{"compound": "CdI2", "system": "Ag substituting for Cd in a sheet, 1 in 16", "method": "AM05", "work function φ [eV]": 5.82}
{"compound": "diniobium carbide (Nb2C)", "system": "thin (010)-oriented layer, with a thickness of about 8 Å", "method": "N12", "work function φ [eV]": 3.07}
{"compound": "Zr3CoGe2", "space_group": "Pnma, orthorhombic", "system": "(001)-oriented surface, 5.2-Å-thick slab", "method": "hybrid DFT (HSE06)", "work function φ [eV]": 3.82}
{"compound": "TiVCoAl", "system": "thin (110)-oriented layer, t ≈ 8 Å, outermost Al atoms replaced with Mg", "method": "DFT-PBEsol", "work function φ [eV]": 3.38}
{"compound": "HfPtNiIn", "space_group": "F-43m", "system": "(110) surface, 9.0 Å film", "method": "hybrid DFT (HSE06)", "work function φ [eV]": 4.19}
{"compound": "WMn2Ga", "space_group": "P4/mmm, tetragonal", "system": "(110)-oriented surface, 6.3-Å-thick slab", "method": "hybrid DFT (HSE06)", "remark": "doubtful", "work function φ [eV]": 4.74}
{"compound": "Ti2VN3", "space_group": "P21/m, monoclinic", "system": "(010)-oriented surface, 7.4-Å-thick slab", "method": "DFT (r2SCAN)", "work function φ [eV]": 3.24}
{"compound": "TiIrGe", "space_group": "P-6m2, hexagonal", "system": "(11-20)-oriented surface, 6.4-Å-thick slab", "method": "optB88-vdW", "work function φ [eV]": 4.40}
{"compound": "CaAu2GaGe", "space_group": "P4/nmm, tetragonal", "system": "(100)-oriented surface, 8.6-Å-thick slab", "method": "DFT (r2SCAN)", "work function φ [eV]": 3.92}
{"compound": "Sr2CuFeO3S", "space_group": "P4/nmm, tetragonal", "system": "(100)-oriented surface, 3.8-Å-thick slab", "method": "hybrid DFT (HSE06)", "work function φ [eV]": 3.02}
{"compound": "Sc3Ru2Al", "space_group": "P4/mmm, tetragonal", "system": "(101)-oriented surface, 6.1-Å-thick slab", "method": "DFT (r2SCAN)", "work function φ [eV]": 3.62}
{"compound": "InAlAsSb", "space_group": "Pmmn", "system": "(100) surface, 7.5 Å film", "method": "DFT-PBEsol", "work function φ [eV]": 4.27}
{"compound": "AuCu2Zn", "space_group": "Pmmm", "system": "(110) surface, 8.7 Å film", "method": "hybrid DFT (HSE06)", "work function φ [eV]": 4.78}
{"compound": "Ga4BP4Sb", "space_group": "R3m, rhombohedral", "system": "(11-20)-oriented surface, 5.7-Å-thick slab", "method": "DFT-PBEsol", "work function φ [eV]": 4.69}
{"compound": "V5Al2", "space_group": "C2/m, monoclinic", "system": "(100)-oriented surface, 13.7-Å-thick slab", "method": "DFT (LDA)", "work function φ [eV]": 4.17}
{"compound": "SrAl", "system": "(11-20) film, about 9 Å thick, with Sn for the outermost Al", "method": "DFT-PBEsol", "work function φ [eV]": 3.30}
{"compound": "Co2NiTe6", "space_group": "P-31m, trigonal", "system": "2D sheet, number of layers: 2", "method": "HISS+SOC", "work function φ [eV]": 5.22}
{"compound": "Ti2Ge", "system": "thin (10-10)-oriented layer, t ≈ 12 Å, outermost Ti atoms replaced with Ni", "method": "hybrid DFT (HSE06)", "remark": "doubtful: this k-mesh is coarse for a metal", "work function φ [eV]": 5.06}
{"compound": "Ni3AgSn3", "space_group": "Cm, monoclinic", "system": "(010)-oriented surface, 4.1-Å-thick slab", "method": "HISS", "work function φ [eV]": 4.60}
{"compound": "Ti2FeIr", "space_group": "P4/mmm", "system": "(110) surface, 8.4 Å film", "method": "DFT-PBEsol", "work function φ [eV]": 4.50}
{"compound": "Ca2Au2Al", "space_group": "C2/c", "system": "(100) surface, 4.9 Å film", "method": "DFT (r2SCAN)", "work function φ [eV]": 2.84}
{"compound": "Mg3PtPd", "space_group": "Cmcm, orthorhombic", "system": "(110)-oriented surface, 8.8-Å-thick slab", "method": "optPBE-vdW", "work function φ [eV]": 3.84}
{"compound": "Y3Au4Ga2", "space_group": "C2/m, monoclinic", "system": "(001)-oriented surface, 7.7-Å-thick slab", "method": "hybrid DFT (HSE06)", "work function φ [eV]": 3.97}
{"compound": "NbV3Te8", "space_group": "R-3m", "system": "sheet, 1 layer", "method": "HSE06+D3(BJ)", "remark": "doubtful: the cells may differ in a second way, such as a distortion that only some of them made, so their differences needn't come from the stated change", "work function φ [eV]": 4.98}